Calculated properties

platinum zinc arsenide Pt8Zn2As (No. 123) / DFT (r2SCAN) / resistivity × MFP, worst axis: 12.1 ×10⁻¹⁶ Ω m²